DFT results

GGA-PBEsol gives LaNiO6Br (P312) (remark: not the ground state) a single-crystal elastic constant C33 of 183.6 GPa and a single-crystal elastic constant C44 of 55.32 GPa.
r²SCAN gives WC-type ZrSe a single-crystal elastic constant C33 of 249.9 GPa, a single-crystal elastic constant C44 of 121.6 GPa, a Poisson's ratio (Voigt–Reuss–Hill average) of 0.243, a polycrystalline longitudinal sound velocity of 5.726 km/s, a transverse elastic wave velocity in the polycrystal of 3.336 km/s and a Debye temperature from elastic constants of 405.1 K.
r²SCAN predicts that YPd2Al3 (P6/mmm) (same cell size and shape as UPd2Al3) has a single-crystal elastic constant C33 of 244.1 GPa, a single-crystal elastic constant C44 of 68.79 GPa, a Poisson's ratio (Voigt–Reuss–Hill average) of 0.255, a polycrystalline longitudinal sound velocity of 5.896 km/s, a transverse elastic wave velocity in the polycrystal of 3.379 km/s and a Debye temperature from elastic constants of 429.1 K.
HSE predicts that Ti2VAu (P4_2/mmc) has a single-crystal elastic constant C33 of 361.5 GPa, a single-crystal elastic constant C44 of 88.46 GPa, a Poisson's ratio (Voigt–Reuss–Hill average) of 0.256, a polycrystalline longitudinal sound velocity of 5.735 km/s, a transverse elastic wave velocity in the polycrystal of 3.284 km/s and a Debye temperature from elastic constants of 435.6 K.
r²SCAN predicts that B11 TiAg has a single-crystal elastic constant C33 of 156.5 GPa, a single-crystal elastic constant C44 of 63.07 GPa, a Poisson's ratio (Voigt–Reuss–Hill average) of 0.321, a polycrystalline longitudinal sound velocity of 4.842 km/s, a transverse elastic wave velocity in the polycrystal of 2.486 km/s and a Debye temperature from elastic constants of 321.4 K.
r²SCAN predicts that CoPtNi2Al4 (I4mm) has a single-crystal elastic constant C33 of 201.8 GPa, a single-crystal elastic constant C44 of 125.0 GPa, a Poisson's ratio (Voigt–Reuss–Hill average) of 0.353, a polycrystalline longitudinal sound velocity of 5.759 km/s, a transverse elastic wave velocity in the polycrystal of 2.743 km/s and a Debye temperature from elastic constants of 397.4 K.
r²SCAN gives La2Ru3CoAl4 (P-4m2) (on the lattice of La2Ru3CoGa4) a single-crystal elastic constant C33 of 153.7 GPa, a single-crystal elastic constant C44 of 13.86 GPa, a Poisson's ratio (Voigt–Reuss–Hill average) of 0.378, a polycrystalline longitudinal sound velocity of 4.738 km/s, a transverse elastic wave velocity in the polycrystal of 2.097 km/s and a Debye temperature from elastic constants of 266.8 K.
r²SCAN gives MgY2SiO6 (R-3) a single-crystal elastic constant C33 of 361.2 GPa, a single-crystal elastic constant C44 of 73.60 GPa, a Poisson's ratio (Voigt–Reuss–Hill average) of 0.291, a polycrystalline longitudinal sound velocity of 7.602 km/s, a transverse elastic wave velocity in the polycrystal of 4.129 km/s and a Debye temperature from elastic constants of 631.5 K.
GGA-PBEsol predicts that Ir3GaGe2 (P6/mmm) has a single-crystal elastic constant C33 of 339.3 GPa, a single-crystal elastic constant C44 of 78.65 GPa, a Poisson's ratio (Voigt–Reuss–Hill average) of 0.317, a polycrystalline longitudinal sound velocity of 4.893 km/s, a transverse elastic wave velocity in the polycrystal of 2.535 km/s and a Debye temperature from elastic constants of 329.8 K.
GGA-PBEsol predicts that La3Mg4Y (P4/mmm) (same cell size and shape as Sr3Mg4Y) has a single-crystal elastic constant C33 of 32.28 GPa, a single-crystal elastic constant C44 of 29.59 GPa and a Poisson's ratio (Voigt–Reuss–Hill average) of 0.213.
GGA-PBEsol predicts that RbCaSbBr6 (P312) has a single-crystal elastic constant C33 of 8.85 GPa, a single-crystal elastic constant C44 of 5.02 GPa, a Poisson's ratio (Voigt–Reuss–Hill average) of 0.335, a polycrystalline longitudinal sound velocity of 2.149 km/s, a transverse elastic wave velocity in the polycrystal of 1.070 km/s and a Debye temperature from elastic constants of 105.9 K.
GGA-PBEsol gives TaIr3Al2 (P4/mmm) a single-crystal elastic constant C33 of 418.1 GPa, a single-crystal elastic constant C44 of 161.1 GPa, a Poisson's ratio (Voigt–Reuss–Hill average) of 0.271, a polycrystalline longitudinal sound velocity of 5.369 km/s, a transverse elastic wave velocity in the polycrystal of 3.011 km/s and a Debye temperature from elastic constants of 413.0 K.
GGA-PBEsol gives In3P2As (I-4m2) a single-crystal elastic constant C33 of 88.32 GPa, a single-crystal elastic constant C44 of 39.86 GPa, a Poisson's ratio (Voigt–Reuss–Hill average) of 0.293, a Vickers hardness (empirical model) of 4.545 GPa, a polycrystalline longitudinal sound velocity of 4.502 km/s and a transverse elastic wave velocity in the polycrystal of 2.437 km/s.
BEEF-vdW gives BaZn2P2 (P-3m1) a single-crystal elastic constant C33 of 122.6 GPa, a single-crystal elastic constant C44 of 33.45 GPa, a Poisson's ratio (Voigt–Reuss–Hill average) of 0.228, a polycrystalline longitudinal sound velocity of 4.731 km/s, a transverse elastic wave velocity in the polycrystal of 2.810 km/s and a Debye temperature from elastic constants of 326.9 K.
GGA-PBEsol gives Ni2B3 (P6_3/mmc) a single-crystal elastic constant C33 of 472.0 GPa, a single-crystal elastic constant C44 of 173.6 GPa, a Poisson's ratio (Voigt–Reuss–Hill average) of 0.329, a polycrystalline longitudinal sound velocity of 7.892 km/s, a transverse elastic wave velocity in the polycrystal of 3.985 km/s and a Debye temperature from elastic constants of 659.9 K.
HSE predicts that Ba2TaPbO6 (P4/mmm) has a single-crystal elastic constant C33 of 192.3 GPa, a single-crystal elastic constant C44 of 50.92 GPa, a Poisson's ratio (Voigt–Reuss–Hill average) of 0.255, a polycrystalline longitudinal sound velocity of 5.057 km/s, a transverse elastic wave velocity in the polycrystal of 2.899 km/s and a Debye temperature from elastic constants of 385.4 K.
GGA-PBEsol gives Sc3NiGa3Ge2 (P-62m) a single-crystal elastic constant C33 of 190.3 GPa, a single-crystal elastic constant C44 of 85.79 GPa, a Poisson's ratio (Voigt–Reuss–Hill average) of 0.265, a polycrystalline longitudinal sound velocity of 5.377 km/s, a transverse elastic wave velocity in the polycrystal of 3.040 km/s and a Debye temperature from elastic constants of 396.0 K.
HISS gives Sc4Sb2PSe (P4/mmm) (on the lattice of Sc4As2PSe) a single-crystal elastic constant C33 of 315.6 GPa, a single-crystal elastic constant C44 of 45.62 GPa, a Poisson's ratio (Voigt–Reuss–Hill average) of 0.271, a polycrystalline longitudinal sound velocity of 6.397 km/s, a transverse elastic wave velocity in the polycrystal of 3.585 km/s and a Debye temperature from elastic constants of 439.2 K.
GGA-PBEsol predicts that Co4ZnGa3 (P4/mmm) has a single-crystal elastic constant C33 of 281.6 GPa, a single-crystal elastic constant C44 of 129.7 GPa, a Poisson's ratio (Voigt–Reuss–Hill average) of 0.289, a polycrystalline longitudinal sound velocity of 5.929 km/s, a transverse elastic wave velocity in the polycrystal of 3.230 km/s and a Debye temperature from elastic constants of 476.7 K.
rev-vdW-DF2 gives H2Ca2O3 (P-3m1) a single-crystal elastic constant C33 of 59.62 GPa, a single-crystal elastic constant C44 of 1.82 GPa and a Poisson's ratio (Voigt–Reuss–Hill average) of 0.339.
r²SCAN gives FeCo2Ni (P4/mmm) a single-crystal elastic constant C33 of 239.9 GPa, a single-crystal elastic constant C44 of 144.6 GPa and a maximum local spin moment of 2.946 Bohr magnetons.
GGA-PBEsol gives CaAgSb (P-6m2) a single-crystal elastic constant C33 of 48.97 GPa, a single-crystal elastic constant C44 of 23.85 GPa, a Poisson's ratio (Voigt–Reuss–Hill average) of 0.269, a polycrystalline longitudinal sound velocity of 3.812 km/s, a transverse elastic wave velocity in the polycrystal of 2.144 km/s and a Debye temperature from elastic constants of 242.8 K.
r2SCAN+D3(BJ) gives CaRuAs (P4/nmm) a single-crystal elastic constant C33 of 91.73 GPa, a single-crystal elastic constant C44 of 40.41 GPa and a Poisson's ratio (Voigt–Reuss–Hill average) of 0.262.
DFT-LDA gives ordered Hf0.5Ti1.5BiP (P3m1) a single-crystal elastic constant C33 of 194.8 GPa, a single-crystal elastic constant C44 of 114.6 GPa, a Poisson's ratio (Voigt–Reuss–Hill average) of 0.257, a polycrystalline longitudinal sound velocity of 4.920 km/s, a transverse elastic wave velocity in the polycrystal of 2.813 km/s and a Debye temperature from elastic constants of 352.6 K.